DFT results

According to HISS, the Cu interstitial near the SiO2/Si(001) interface (model 2) (2.7 Å into the Si from interface 1, bonded to 1 O + 6 Si at charge +1, bonded to 1 O + 1 Si at charge -1) (remark: one site in one model; a metastable level in HSE06) has a trap energy ET − EV for the +1/0 transition, referenced to the Si valence band of 1.41 eV.